NiRu2Ge2 (space group P4/mbm), at 5 GPa | GAM | DOS within ~0.2 eV of E<sub>F</sub>: 0.831 states/eV per atom
tetragonal ScCoC (space group P4<sub>2</sub>/mmc), spins alternating (110) planes | WC (remark: doubtful) | magnetization M: 0.0 Bohr magnetons per atom
rhombohedral Cd<sub>5</sub>Zn<sub>2</sub>S<sub>6</sub>Se (space group R3m) | Stillinger-Weber (force field) | volume: 24 A^3/atom
orthorhombic ordered PbSe<sub>0.5</sub>S<sub>1.5</sub> (space group Fmm2) | PBEsol | volume: 24 A^3/atom
rhombohedral MgBe<sub>4</sub>SSe<sub>4</sub> (space group R3m) | HSE06 | theoretical energy band gap: 3.0 eV
trigonal ordered TiS<sub>0.2</sub>Se<sub>1.8</sub> (space group P3m1), on the lattice of Hf5SSe9 | rVV10 | theoretical energy band gap: 0.0 eV
cubic SnTe<sub>2</sub> (space group Fd-3m) | SevenNet-l3i5 (machine-learned potential) | volume: 35 A^3/atom
monoclinic PbSi<sub>4</sub>O<sub>9</sub> (space group C2) | GW (G0W0@HSE06) | theoretical minimum vertical band gap: 5.848 eV
monoclinic Hf<sub>2</sub>InTe<sub>4</sub> (space group P2/m) | optB88-vdW | theoretical energy band gap: 0.0 eV
tetragonal TiZrBi (space group P4/nmm), on the lattice of ScZrBi | HSE06 | theoretical energy band gap: 0.0 eV
MgAl<sub>2</sub>O<sub>4</sub> spinel (space group Fd-3m), -1% biaxial strain in the (110) plane | HSE06 | theoretical minimum vertical band gap: 7.287 eV | reciprocal of the direction-averaged inverse hole effective mass: 1.976 m₀ | total energy per atom referenced to zero strain: 2.673 meV/atom | average in-plane stress (tensile positive): -4.293 GPa
orthorhombic C<sub>2</sub>H<sub>3</sub>P (space group Cmc2<sub>1</sub>) | r2SCAN+D3(BJ) | theoretical energy band gap: 3.6 eV